First-principles data

We ran rSCAN on an isolated sheet of BiSb3Se3Te3 and found that its average electron effective mass is 0.12 m0.

When W4MnFeB4 (P4/m, no. 83) is calculated with GGA-PBEsol, the magnetization M is 0.36 Bohr magnetons per atom.

When Al4Se3S (P3m1) (-3% biaxial strain in the (0001) plane) is calculated with revPBE+D3(BJ), the volume is 21.9 A^3/atom.

When BiInGa2O6 (R3, no. 146) is calculated with MACE-MPA-0+D3(BJ) (machine-learned potential), the volume is 11.7 A^3/atom.

When ordered Sn0.5Ge0.5 (I212121, no. 24) (-0.8% biaxial strain in the (001) plane) is calculated with DFT-LDA, the electronic DOS in a window of about ±0.2 eV centered on the Fermi energy is 0.056 states/eV per atom.

When Pb2SnTiO6 (R3m, no. 160) (-1.6% uniaxial strain along [0001]) is calculated with DFT-LDA, the calculated smallest direct gap is 2.556 eV.

When TiAgCu2 (Fm-3m, no. 225) is calculated with SCAN (remark: doubtful: it includes the strain energy of another functional's geometry), the heat of formation is -0.01 eV atom⁻¹.

We ran GGA-PBE on PdAuAgIn (F-43m) (+1.5% biaxial strain in the (111) plane) and found that its electronic DOS in a window of about ±0.2 eV centered on the Fermi energy is 0.312 states/eV per atom and its Fermi-surface average of v_F is 11.87 10⁵ m/s.